Relaxed structures from a DFT study of a Si vacancy near the interface of SiO2 on relaxed Si0.5Ge0.5(001)

They can include metastable forms and reference structures, such as a clean host or a free molecule. Learned potentials proposed many of the starting structures, and made any amorphous part.

A periodic cell (Ge47H4O72Si88, charge +1, net moment 1 μB), relaxed in HSE06:
211
Lattice="11.1006 0 0 0 11.1006 0 0.0499 0.6202 30.3851" pbc="T T T"
O 10.54 5.54 0.152
Ge 1.723 7.449 0.391
O 3.504 11.073 0.422
Ge 6.641 1.192 0.522
O 5.292 9.25 0.457
O 10.951 0.682 0.584
Si 4.723 4.817 0.646
Si 6.622 6.332 0.688
Si 9.983 10.473 0.831
Si 1.009 1.763 1.034
Si 9.567 4.522 0.956
Si 2.949 5.882 1.726
Si 5.876 8.331 1.676
Si 2.72 0.385 1.829
Ge 5.66 2.989 1.902
Ge 0.124 8.646 1.858
Si 8.232 0.228 2.066
Si 8.158 5.71 2.306
Ge 11.031 3.363 2.503
Ge 4.28 7.19 3.195
Ge 4.185 1.601 3.258
Ge 9.748 7.195 3.27
Si 7.035 9.727 3.257
Si 1.547 9.917 3.272
Ge 9.594 1.635 3.482
Si 6.965 4.175 3.544
Ge 11.037 5.389 4.433
Si 2.843 8.481 4.633
Ge 5.542 11.101 4.644
Ge 0.013 0.099 4.66
Ge 5.513 5.662 4.7
Si 8.382 8.49 4.758
Si 2.957 2.742 4.923
Si 8.262 2.873 4.961
Ge 1.445 6.908 5.874
Ge 1.377 1.477 6.134
Si 4.132 4.335 6.142
Si 9.687 4.288 6.137
Ge 6.988 7.046 6.084
Si 4.127 9.811 6.091
Si 9.734 9.84 6.108
Ge 6.901 1.381 6.161
Ge 0.036 8.368 7.382
Ge 5.53 2.863 7.514
Ge 11.11 2.941 7.519
Si 2.735 5.644 7.481
Si 8.329 5.653 7.5
Ge 5.573 8.479 7.473
Si 2.79 11.151 7.505
Si 8.354 11.151 7.519
Ge 4.128 7.062 8.843
Si 1.416 9.759 8.844
Ge 4.099 1.49 8.912
Ge 9.694 1.495 8.885
Si 1.415 4.29 8.896
Si 6.972 4.269 8.87
Ge 9.691 7.057 8.872
Si 6.973 9.826 8.886
Ge 5.535 5.635 10.238
Si 2.767 2.934 10.278
Si 8.341 2.912 10.258
Ge 11.087 5.63 10.274
Si 2.789 8.451 10.265
Si 8.314 8.47 10.255
Ge 0.021 11.158 10.254
Ge 5.578 11.201 10.285
Ge 6.945 7.06 11.644
Si 4.154 9.825 11.638
Si 9.667 9.823 11.624
Ge 1.429 1.52 11.669
Ge 6.994 1.54 11.685
Si 4.132 4.29 11.651
Si 9.68 4.263 11.663
Ge 1.42 7.026 11.659
Ge 5.588 3.01 13.048
Si 8.303 5.632 13.005
Ge 11.054 8.439 12.984
Si 2.838 11.211 13.011
Si 8.362 11.196 13.042
Ge 11.112 2.947 13.084
Si 2.764 5.599 13.067
Ge 5.525 8.463 13.066
Si 1.382 9.844 14.256
Ge 4.244 1.535 14.406
Ge 9.681 6.967 14.405
Si 7.012 9.81 14.4
Ge 9.691 1.534 14.462
Si 1.432 4.276 14.539
Si 6.934 4.42 14.489
Ge 4.061 7.047 14.458
Si 2.609 8.487 15.714
Si 8.315 3.011 15.78
Si 8.365 8.436 15.765
Ge 0.082 11.183 15.757
Ge 5.708 11.216 15.805
Si 2.807 2.827 15.86
Ge 0.035 5.704 15.944
Ge 5.524 5.812 15.946
Si 10.177 9.384 16.94
Ge 3.74 10.22 16.852
Si 2.009 0.821 16.966
Si 7.136 1.552 17.147
Si 0.815 7.725 17.079
Si 4.215 4.219 17.187
Ge 9.818 4.114 17.312
Si 6.949 7.298 17.291
H 10.81 3.034 17.765
O 8.388 0.938 18.042
O 7.663 6.165 18.198
O 3.296 5.068 18.292
H 3.934 9.822 18.309
Si 5.471 2.609 18.385
O 6.384 8.412 18.364
O 9.777 9.837 18.475
O 1.83 0.745 18.624
O 1.032 7.618 18.724
O 4.342 1.491 18.796
Si 8.801 5.411 19.056
Si 8.907 11.007 19.175
O 0.896 5.14 19.443
Si 2.909 1.533 19.546
O 2.304 3.007 19.584
Si 2.399 4.585 19.553
O 9.842 6.533 19.604
O 6.061 3.186 19.774
Si 0.342 6.617 19.796
Si 6.547 9.117 19.819
O 7.557 10.369 19.797
O 9.833 0.654 20.288
O 8.079 4.73 20.342
O 5.096 9.637 20.343
Si 6.612 4.25 20.835
O 5.567 5.477 20.918
O 7.112 8.08 20.941
O 3.148 1.041 21.047
O 2.996 5.053 20.964
O 3.877 7.48 21.16
O 0.721 7 21.31
Si 4.174 5.952 21.568
Si 4.313 8.966 21.604
Si 10.388 11.398 21.776
O 9.968 9.859 21.993
O 0.884 11.478 22.044
O 3.007 9.782 22.063
O 6.7 3.502 22.246
Si 2.479 11.306 22.247
Si 6.859 8.096 22.544
O 5.421 8.819 22.799
O 9.646 1.228 22.86
Si 0.497 6.765 22.888
O 6.869 6.576 23.071
O 4.135 5.781 23.175
O 10.998 5.314 23.266
Si 9.592 9.082 23.346
O 10.456 7.752 23.405
O 8 8.872 23.361
O 2.998 0.705 23.694
O 1.873 6.989 23.702
Si 6.402 3.115 23.777
O 4.987 2.378 23.976
Si 9.095 1.929 24.2
O 7.493 2.017 24.207
O 9.687 3.401 24.266
Si 3.162 6.286 24.371
Si 10.061 4.92 24.525
Si 7.143 5.963 24.544
O 6.488 4.485 24.648
O 9.991 9.895 24.648
O 8.737 5.825 24.709
Si 3.946 1.444 24.777
O 2.758 5.013 25.267
O 3.925 7.36 25.304
O 9.505 1.158 25.554
O 6.523 7.009 25.624
O 3.02 2.429 25.663
O 4.68 11.527 25.823
O 10.887 5.065 25.902
Si 10.173 10.846 25.897
O 0.653 11.051 26.16
Si 3.158 3.883 26.334
Si 5.161 7.567 26.327
O 5.18 9.124 26.787
O 4.641 4.132 26.929
Si 4.479 10.554 27.115
O 9.505 10.168 27.208
O 2.888 10.395 27.347
Si 10.628 5.087 27.481
O 2.216 3.944 27.629
Si 1.458 11.08 27.555
O 4.976 6.655 27.655
O 9.121 5.568 27.825
O 1.491 1.481 28.116
O 10.861 3.605 28.124
Si 5.195 5.107 28.083
O 0.535 6.184 28.136
O 6.741 4.682 28.289
Si 1.23 3.018 28.487
O 5.026 11.162 28.542
Si 10.166 9.77 28.621
O 0.635 10.187 28.624
O 10.135 8.195 28.933
Si 8.014 5.385 28.975
Si 0.154 7.109 29.409
O 4.442 4.921 29.505
O 7.484 6.794 29.624
H 7.429 2.332 29.682
O 9.414 10.597 29.785
O 1.503 3.192 30.074
O 8.656 4.468 30.175
H 2.739 9.116 30.229
Si 5.021 11.313 30.173

A periodic cell (Ge47H4O72Si88), relaxed in HSE06:
211
Lattice="11.1006 0 0 0 11.1006 0 0.0499 0.6202 30.3851" pbc="T T T"
O 5.526 9.337 0.343
O 3.651 11.009 0.293
O 10.94 0.653 0.428
O 8.45 4.619 0.359
Ge 1.911 7.665 0.393
Ge 6.715 1.331 0.463
Si 4.61 4.92 0.7
Si 6.41 6.544 0.706
Si 9.99 10.462 0.781
Si 1.115 1.561 0.911
O 11.025 5.563 0.88
Si 2.828 0.281 1.687
Si 5.837 8.52 1.734
Si 8.138 5.51 1.783
Si 2.921 6.066 1.812
Ge 5.577 3.024 1.853
Ge 0.158 8.726 1.853
Si 8.294 0.331 2.013
Si 0.804 5.162 2.263
Ge 0.68 2.913 2.787
Ge 9.555 7.233 2.982
Ge 4.135 1.585 3.195
Ge 4.264 7.37 3.256
Si 6.999 9.922 3.267
Si 1.563 9.979 3.273
Si 7.013 4.216 3.356
Ge 9.72 1.697 3.457
Ge 11.007 5.903 4.411
Si 2.551 2.796 4.496
Ge 5.524 0.161 4.604
Ge 5.546 5.714 4.58
Si 8.299 8.511 4.588
Ge 0.014 0.102 4.694
Si 2.839 8.626 4.696
Si 8.331 3.001 4.831
Si 3.97 4.322 5.838
Ge 1.39 7.153 5.933
Si 9.765 4.444 5.978
Ge 6.977 7.091 6.015
Si 9.677 9.822 6.019
Ge 1.414 1.485 6.115
Ge 6.932 1.533 6.068
Si 4.171 9.942 6.087
Ge 5.446 3 7.33
Si 2.719 5.694 7.321
Ge 0.022 3.019 7.388
Si 8.36 5.712 7.407
Ge 5.583 8.539 7.412
Ge 11.103 8.511 7.427
Si 8.328 11.213 7.407
Si 2.794 11.229 7.499
Si 6.937 4.337 8.74
Ge 4.11 7.1 8.736
Ge 4.132 1.588 8.838
Ge 9.694 1.569 8.766
Si 1.423 4.351 8.796
Ge 9.677 7.111 8.836
Si 1.416 9.865 8.844
Si 6.978 9.891 8.824
Si 8.313 2.97 10.145
Si 2.776 3.007 10.206
Ge 5.535 5.704 10.153
Ge 11.096 5.674 10.202
Si 2.782 8.489 10.199
Si 8.309 8.534 10.208
Ge 5.576 11.268 10.214
Ge 11.113 11.269 10.207
Ge 1.44 1.597 11.623
Ge 7.004 1.591 11.612
Si 9.668 4.306 11.578
Si 4.14 4.356 11.582
Ge 1.423 7.067 11.602
Ge 6.935 7.117 11.592
Si 4.156 9.873 11.571
Si 9.676 9.889 11.564
Si 8.307 5.68 12.947
Ge 11.059 8.489 12.923
Ge 11.104 3.009 13.031
Ge 5.591 3.057 12.976
Si 2.769 5.648 13.016
Ge 5.521 8.52 13.026
Si 2.834 11.248 12.96
Si 8.364 11.245 12.984
Si 1.385 9.868 14.222
Ge 4.255 1.576 14.346
Ge 9.7 1.566 14.407
Si 6.942 4.449 14.431
Ge 9.687 7.023 14.359
Ge 4.058 7.091 14.422
Si 7.026 9.861 14.359
Si 1.432 4.328 14.49
Si 8.317 3.029 15.731
Si 2.598 8.508 15.705
Si 8.377 8.489 15.743
Ge 0.079 11.208 15.717
Si 2.804 2.857 15.8
Ge 5.726 11.267 15.766
Ge 0.041 5.76 15.909
Ge 5.532 5.838 15.893
Ge 3.756 10.253 16.796
Si 2.015 0.843 16.906
Si 10.188 9.43 16.952
Si 7.156 1.59 17.143
Si 4.224 4.232 17.127
Si 0.812 7.749 17.121
Ge 9.826 4.137 17.243
Si 6.955 7.321 17.245
H 10.819 3.056 17.696
O 8.374 0.991 18.1
O 7.686 6.195 18.148
Si 5.461 2.626 18.348
O 3.314 5.07 18.251
O 6.382 8.41 18.346
H 3.95 9.868 18.259
O 9.801 9.913 18.487
O 1.834 0.737 18.568
O 4.356 1.47 18.725
O 1.011 7.593 18.777
Si 8.793 5.394 19
Si 8.896 11.038 19.213
O 0.908 5.083 19.369
Si 2.929 1.502 19.487
O 2.34 2.98 19.539
Si 2.419 4.556 19.498
O 9.841 6.477 19.614
O 5.953 3.205 19.779
Si 0.339 6.531 19.809
Si 6.546 9.095 19.807
O 7.558 10.345 19.801
O 8.041 4.696 20.259
O 5.096 9.615 20.337
O 9.767 0.666 20.389
Si 6.598 4.233 20.822
O 3.008 5.014 20.916
O 7.101 8.047 20.927
O 3.177 0.994 20.984
O 5.574 5.47 20.999
O 3.839 7.46 21.104
O 0.707 6.741 21.366
Si 4.139 5.942 21.555
Si 4.296 8.932 21.577
Si 10.397 11.414 21.851
O 3.003 9.763 22.049
O 0.905 11.502 21.995
O 10.028 9.866 22.083
O 6.795 3.456 22.212
Si 2.492 11.299 22.201
Si 6.852 8.066 22.533
O 5.388 8.737 22.78
Si 0.404 6.602 22.948
O 9.748 1.244 23.003
O 6.952 6.561 23.093
O 4.039 5.816 23.16
O 10.248 7.55 23.231
O 7.956 8.93 23.32
Si 9.564 8.981 23.335
O 10.987 5.172 23.515
O 2.989 0.72 23.645
Si 6.447 3.082 23.737
O 1.752 6.959 23.779
O 5.096 2.223 23.851
O 7.619 2.14 24.29
Si 9.188 1.837 24.403
Si 3.104 6.303 24.392
O 6.317 4.465 24.58
Si 7.099 5.886 24.555
Si 3.998 1.411 24.706
O 10.052 9.571 24.722
O 9.948 3.2 24.776
Si 10.08 4.801 24.812
O 8.652 5.555 24.8
O 2.798 5.033 25.326
O 3.894 7.398 25.277
O 9.359 0.796 25.627
O 3.166 2.461 25.598
O 6.487 6.946 25.623
O 4.679 11.461 25.739
Si 10.145 10.536 25.976
O 10.775 5.245 26.204
O 0.611 10.865 26.198
Si 5.134 7.553 26.311
Si 3.194 3.87 26.366
O 5.205 9.11 26.747
O 4.625 4.131 27.086
Si 4.506 10.539 27.068
O 9.563 9.752 27.275
O 2.92 10.377 27.362
O 2.11 3.823 27.538
O 4.904 6.674 27.643
Si 1.438 10.946 27.581
Si 10.524 5.042 27.788
O 1.395 1.365 28.091
O 10.763 3.477 28.179
Si 5.114 5.176 28.222
O 9.034 5.533 28.17
O 5.139 11.203 28.421
Si 1.165 2.912 28.456
O 6.643 4.831 28.649
O 0.472 5.938 28.641
O 0.666 9.996 28.647
Si 10.207 9.525 28.746
Si 7.882 5.688 29.281
O 10.195 8.011 29.332
O 4.216 5.075 29.562
O 7.223 7.161 29.582
H 7.554 2.552 29.686
O 9.42 10.499 29.763
Si 0.298 7 29.852
O 1.549 3.113 30.011
H 2.853 9.283 30.073
Si 5.186 11.374 30.05

A periodic cell (Ge47H4O72Si88, charge -1, net moment 1 μB), relaxed in HSE06:
211
Lattice="11.1006 0 0 0 11.1006 0 0.0499 0.6202 30.3851" pbc="T T T"
O 10.488 5.527 0.142
O 3.491 11.089 0.42
Ge 1.809 7.324 0.49
O 5.285 9.258 0.466
O 10.954 0.685 0.621
Ge 6.641 1.198 0.551
Si 4.641 4.881 0.712
Si 6.584 6.334 0.708
Si 9.997 10.462 0.867
Si 9.534 4.511 0.976
Si 1.008 1.774 1.08
Si 5.839 8.317 1.696
Si 2.738 0.405 1.854
Ge 5.636 3.012 1.894
Si 2.736 5.593 1.935
Ge 0.158 8.617 1.85
Si 8.218 0.194 2.087
Si 8.134 5.722 2.313
Ge 11.017 3.388 2.514
Ge 4.205 7.111 3.112
Ge 4.186 1.627 3.295
Ge 9.761 7.182 3.266
Si 7.009 9.699 3.277
Si 1.548 9.918 3.275
Ge 9.578 1.627 3.466
Si 6.95 4.178 3.554
Ge 11.029 5.354 4.394
Si 2.859 8.457 4.604
Ge 5.529 11.111 4.622
Ge 0.024 0.124 4.662
Si 2.816 2.938 4.75
Ge 5.48 5.668 4.693
Si 8.396 8.476 4.751
Si 8.255 2.865 4.958
Ge 1.45 6.877 5.837
Ge 1.443 1.509 6.085
Si 4.142 4.284 6.127
Si 9.688 4.28 6.13
Ge 6.991 7.028 6.068
Si 4.13 9.8 6.072
Si 9.75 9.838 6.093
Ge 6.898 1.369 6.159
Si 2.756 5.625 7.447
Ge 0.056 8.354 7.355
Ge 0.032 2.922 7.48
Ge 5.546 2.883 7.5
Si 8.33 5.638 7.494
Ge 5.583 8.475 7.451
Si 8.363 11.143 7.505
Si 2.78 11.153 7.468
Ge 4.137 7.051 8.818
Ge 9.702 7.051 8.85
Si 1.437 9.75 8.822
Ge 4.112 1.484 8.88
Ge 9.713 1.492 8.862
Si 6.989 4.248 8.873
Si 1.423 4.282 8.871
Si 6.983 9.816 8.874
Ge 5.544 5.627 10.221
Si 2.802 8.442 10.248
Si 8.326 8.461 10.24
Ge 0.034 11.147 10.23
Si 2.779 2.925 10.254
Si 8.366 2.904 10.254
Ge 11.098 5.62 10.252
Ge 5.58 11.197 10.26
Ge 1.442 1.512 11.649
Si 4.139 4.283 11.634
Ge 1.432 7.016 11.641
Ge 6.955 7.049 11.629
Si 4.168 9.819 11.623
Si 9.68 9.818 11.609
Ge 7.005 1.527 11.665
Si 9.699 4.256 11.655
Ge 5.599 3.003 13.029
Si 8.315 5.625 12.995
Ge 11.068 8.433 12.968
Si 2.848 11.203 12.998
Si 8.371 11.188 13.03
Ge 0.03 2.94 13.073
Si 2.772 5.591 13.057
Ge 5.539 8.459 13.053
Si 1.392 9.838 14.248
Ge 4.254 1.532 14.393
Ge 9.702 1.528 14.448
Ge 4.07 7.045 14.445
Ge 9.692 6.967 14.394
Si 7.023 9.805 14.394
Si 1.443 4.269 14.532
Si 6.942 4.411 14.476
Si 2.616 8.479 15.71
Si 8.321 3 15.769
Si 8.376 8.434 15.764
Ge 0.092 11.18 15.751
Ge 5.718 11.212 15.798
Si 2.817 2.821 15.854
Ge 0.046 5.704 15.936
Ge 5.533 5.809 15.934
Ge 3.748 10.215 16.846
Si 10.188 9.383 16.939
Si 2.019 0.816 16.962
Si 7.143 1.548 17.143
Si 0.823 7.72 17.08
Si 4.224 4.216 17.177
Ge 9.821 4.113 17.297
Si 6.955 7.295 17.282
H 10.808 3.038 17.775
O 8.389 0.942 18.062
O 7.664 6.17 18.208
O 3.307 5.061 18.294
H 3.936 9.821 18.307
Si 5.48 2.613 18.377
O 6.39 8.408 18.367
O 9.79 9.841 18.48
O 1.843 0.744 18.628
O 1.038 7.613 18.733
O 4.357 1.492 18.807
Si 8.806 5.404 19.047
Si 8.916 11.005 19.181
O 0.905 5.131 19.449
Si 2.921 1.53 19.547
O 2.314 3.004 19.599
Si 2.409 4.582 19.552
O 9.848 6.523 19.608
O 6.059 3.195 19.772
Si 0.347 6.609 19.798
Si 6.556 9.111 19.819
O 7.572 10.358 19.809
O 9.839 0.651 20.303
O 8.084 4.729 20.341
O 5.107 9.637 20.35
Si 6.616 4.255 20.832
O 5.572 5.484 20.926
O 7.114 8.074 20.945
O 3.004 5.058 20.963
O 3.158 1.041 21.052
O 3.881 7.485 21.17
O 0.717 6.982 21.319
Si 4.177 5.955 21.576
Si 4.322 8.971 21.611
Si 10.398 11.401 21.791
O 9.985 9.862 22.012
O 3.019 9.79 22.074
O 0.895 11.485 22.053
O 6.705 3.508 22.245
Si 2.492 11.316 22.259
Si 6.866 8.094 22.549
O 5.43 8.824 22.805
O 9.659 1.233 22.875
Si 0.498 6.756 22.9
O 6.872 6.577 23.079
O 4.132 5.782 23.181
O 11.002 5.308 23.294
O 10.456 7.747 23.408
O 8.007 8.876 23.358
Si 9.6 9.082 23.361
O 3.007 0.717 23.704
O 1.877 6.993 23.703
Si 6.405 3.122 23.777
O 4.994 2.38 23.965
Si 9.102 1.928 24.221
O 7.501 2.028 24.203
O 9.706 3.394 24.299
Si 3.164 6.291 24.384
O 6.482 4.49 24.649
Si 10.067 4.919 24.562
Si 7.141 5.968 24.558
O 8.733 5.818 24.71
O 9.992 9.886 24.666
Si 3.957 1.459 24.793
O 2.751 5.023 25.277
O 3.932 7.373 25.299
O 9.485 1.137 25.565
O 6.521 7.022 25.624
O 3.034 2.454 25.664
O 4.703 11.551 25.831
O 10.878 5.083 25.936
Si 10.174 10.835 25.924
O 0.653 11.061 26.155
Si 5.161 7.583 26.339
Si 3.15 3.902 26.364
O 5.187 9.146 26.77
O 4.624 4.168 26.958
Si 4.489 10.574 27.131
O 9.521 10.152 27.23
O 2.893 10.418 27.31
Si 10.611 5.103 27.526
O 2.191 3.952 27.638
Si 1.464 11.094 27.555
O 4.967 6.68 27.659
O 9.093 5.563 27.835
O 1.49 1.5 28.094
O 10.844 3.606 28.137
Si 5.172 5.137 28.134
O 0.526 6.189 28.165
O 6.717 4.699 28.299
Si 1.214 3.024 28.514
O 0.658 10.197 28.619
O 5.022 11.171 28.553
Si 10.192 9.768 28.655
Si 7.99 5.393 29.004
O 10.171 8.199 28.957
O 4.405 4.98 29.536
Si 0.187 7.11 29.472
O 7.46 6.803 29.633
H 7.437 2.288 29.692
O 9.441 10.619 29.794
O 1.491 3.18 30.09
O 8.623 4.458 30.183
H 2.745 9.026 30.247
Si 5.018 11.325 30.203

A periodic cell (Ge47H4O72Si88, charge -2), relaxed in HSE06:
211
Lattice="11.1006 0 0 0 11.1006 0 0.0499 0.6202 30.3851" pbc="T T T"
O 10.448 5.526 0.093
O 3.482 0.015 0.44
Ge 1.8 7.353 0.464
O 5.254 9.26 0.49
O 10.946 0.678 0.6
Ge 6.623 1.206 0.587
Si 4.63 4.879 0.715
Si 6.567 6.339 0.705
Si 9.502 4.5 0.936
Si 9.986 10.463 0.88
Si 0.992 1.771 1.079
Si 5.822 8.31 1.712
Si 2.736 0.435 1.886
Ge 5.596 3.009 1.929
Si 2.698 5.598 1.896
Ge 0.156 8.623 1.86
Si 8.212 0.193 2.107
Si 8.131 5.721 2.296
Ge 10.981 3.398 2.46
Ge 4.189 7.084 3.119
Ge 9.785 7.151 3.271
Si 6.991 9.7 3.293
Si 1.552 9.927 3.285
Ge 4.109 1.701 3.374
Ge 9.588 1.627 3.47
Si 6.949 4.182 3.552
Ge 11.087 5.299 4.358
Si 2.863 8.454 4.61
Ge 5.503 11.14 4.615
Ge 0.055 0.15 4.688
Si 2.637 3.145 4.672
Ge 5.461 5.639 4.715
Si 8.41 8.468 4.744
Si 8.262 2.868 4.956
Ge 1.459 6.859 5.835
Ge 1.526 1.54 6.076
Si 4.129 4.212 6.125
Si 9.722 4.265 6.118
Ge 7 7.012 6.056
Si 4.144 9.794 6.076
Si 9.769 9.837 6.086
Ge 6.911 1.361 6.158
Si 2.783 5.605 7.439
Ge 0.078 8.354 7.35
Ge 5.6 8.463 7.445
Ge 0.059 2.898 7.471
Ge 5.572 2.882 7.504
Si 8.354 5.626 7.479
Si 2.788 11.14 7.472
Si 8.38 11.133 7.5
Ge 4.146 7.043 8.813
Ge 9.714 7.05 8.839
Si 1.452 9.744 8.83
Ge 4.13 1.477 8.875
Ge 9.728 1.487 8.858
Si 7.015 4.238 8.874
Si 1.432 4.279 8.864
Si 6.994 9.809 8.87
Si 2.791 2.921 10.246
Ge 5.56 5.62 10.214
Ge 11.107 5.617 10.246
Si 8.338 8.456 10.236
Ge 0.046 11.143 10.23
Si 8.387 2.897 10.258
Si 2.814 8.432 10.251
Ge 5.59 11.191 10.258
Ge 1.454 1.509 11.646
Si 4.15 4.278 11.63
Ge 1.444 7.006 11.641
Ge 6.967 7.042 11.626
Si 4.179 9.813 11.623
Si 9.692 9.812 11.607
Ge 7.018 1.52 11.664
Si 9.714 4.252 11.657
Ge 5.609 2.996 13.026
Si 8.325 5.618 12.995
Ge 11.079 8.426 12.966
Si 2.857 11.198 12.996
Si 8.382 11.181 13.03
Ge 0.046 2.938 13.075
Si 2.782 5.581 13.058
Ge 5.551 8.453 13.051
Si 1.4 9.833 14.247
Ge 4.263 1.528 14.392
Ge 9.713 1.525 14.446
Ge 4.078 7.041 14.441
Ge 9.702 6.961 14.394
Si 7.033 9.798 14.395
Si 1.455 4.262 14.538
Si 6.95 4.404 14.476
Si 2.625 8.474 15.708
Si 8.327 2.993 15.771
Si 8.385 8.426 15.765
Ge 0.101 11.175 15.752
Ge 5.725 11.206 15.797
Si 2.826 2.814 15.86
Ge 0.055 5.699 15.939
Ge 5.538 5.803 15.932
Ge 3.755 10.209 16.846
Si 10.197 9.378 16.938
Si 2.027 0.808 16.966
Si 7.144 1.542 17.142
Si 0.83 7.717 17.078
Si 4.228 4.214 17.18
Ge 9.823 4.111 17.299
Si 6.959 7.288 17.279
H 10.806 3.04 17.796
O 8.385 0.936 18.071
O 7.656 6.166 18.222
O 3.306 5.058 18.3
H 3.942 9.815 18.308
Si 5.486 2.613 18.378
O 6.393 8.406 18.365
O 9.797 9.837 18.482
O 1.85 0.735 18.636
O 1.043 7.615 18.736
O 4.362 1.498 18.824
Si 8.807 5.402 19.049
Si 8.921 10.998 19.181
O 0.904 5.137 19.464
Si 2.921 1.532 19.551
O 2.302 3.002 19.602
Si 2.406 4.58 19.555
O 9.846 6.527 19.607
O 6.077 3.191 19.774
Si 0.344 6.617 19.798
Si 6.559 9.103 19.816
O 7.583 10.345 19.82
O 9.844 0.65 20.302
O 5.111 9.635 20.348
O 8.09 4.734 20.355
Si 6.622 4.253 20.837
O 5.57 5.477 20.927
O 7.104 8.058 20.943
O 3.003 5.051 20.969
O 3.155 1.052 21.062
O 3.881 7.481 21.164
O 0.703 7.005 21.319
Si 4.176 5.951 21.576
Si 4.32 8.968 21.604
Si 10.398 11.406 21.792
O 9.974 9.871 22.018
O 3.019 9.79 22.064
O 0.896 11.482 22.061
O 6.702 3.507 22.252
Si 2.494 11.316 22.263
Si 6.855 8.082 22.546
O 5.423 8.82 22.801
O 9.662 1.247 22.87
Si 0.494 6.779 22.901
O 6.857 6.57 23.085
O 4.131 5.785 23.182
O 10.99 5.336 23.292
O 7.998 8.864 23.349
O 10.472 7.781 23.433
Si 9.585 9.095 23.369
O 3.015 0.709 23.708
O 1.881 7.007 23.688
Si 6.407 3.119 23.785
O 4.994 2.381 23.975
Si 9.104 1.946 24.214
O 7.5 2.017 24.205
O 9.671 3.427 24.257
Si 3.16 6.302 24.38
Si 10.053 4.94 24.558
Si 7.132 5.973 24.57
O 6.493 4.486 24.657
O 8.727 5.85 24.715
O 9.928 9.921 24.671
Si 3.951 1.464 24.803
O 2.734 5.038 25.269
O 3.923 7.391 25.288
O 9.52 1.185 25.565
O 3.014 2.469 25.645
O 6.502 7.026 25.629
O 10.868 5.071 25.929
Si 10.162 10.859 25.93
O 4.692 11.567 25.853
O 0.65 11.033 26.138
Si 5.141 7.595 26.344
Si 3.129 3.913 26.357
O 5.174 9.157 26.773
O 4.604 4.176 26.942
O 9.497 10.2 27.237
Si 4.478 10.584 27.155
O 2.88 10.422 27.312
Si 10.6 5.12 27.524
Si 1.449 11.098 27.548
O 2.171 3.963 27.628
O 4.923 6.687 27.653
O 9.081 5.59 27.809
O 1.466 1.516 28.046
O 10.83 3.625 28.141
Si 5.156 5.142 28.123
O 0.518 6.212 28.14
O 6.709 4.731 28.233
Si 1.197 3.03 28.509
O 0.634 10.222 28.617
O 5.005 11.173 28.575
Si 10.17 9.787 28.66
O 10.154 8.212 28.92
Si 7.968 5.42 28.974
O 4.416 4.962 29.531
Si 0.169 7.126 29.458
O 7.428 6.82 29.611
H 7.409 2.294 29.719
O 9.418 10.616 29.808
O 1.495 3.159 30.077
O 8.579 4.465 30.139
H 2.695 9.063 30.179
Si 5.005 11.334 30.236
